When KIrCl₄F₂ (space group C2/c, No. 15) is calculated with DFT (r2SCAN), the volume is 25.7 Å³/atom.